Calculated properties

vdW-DF predicts that rhombohedral Co$_3$RuY$_2$ (R$\bar{3}$m, rhombohedral) (remark: doubtful: it includes the strain energy of another functional's geometry) has a formation energy of -0.27 eV/atom.

DFT (LDA) predicts that orthorhombic ordered In$_{0.25}$Ga$_{0.75}$P$_{0.25}$As$_{0.75}$ (Pmm2, orthorhombic) has a formation energy of -0.29 eV/atom.

hybrid DFT (HSE06) predicts that rhombohedral PbCaK$_2$Br$_6$ (R3, rhombohedral) has a formation energy of -1.78 eV/atom.

DFT-PBEsol predicts that tetragonal AlCa$_3$N$_3$ (P4/mmm, tetragonal) has a formation energy of -0.86 eV/atom.

hybrid DFT (HSE06) gives orthorhombic TaAgSe$_3$ (Cmcm, orthorhombic) (remark: doubtful: it includes the strain energy of another functional's geometry) a formation energy of -0.64 eV/atom.

rVV10 predicts that monoclinic SnVS$_3$Se (Pm, monoclinic) has a formation energy of -0.59 eV/atom.

RPA@r2SCAN gives orthorhombic CrTa$_3$ (Immm, orthorhombic) a formation energy of 0.04 eV/atom.

DFT (r2SCAN) predicts that hexagonal BaAsSi (P$\bar{6}$m2, hexagonal) has a formation energy of -0.60 eV/atom.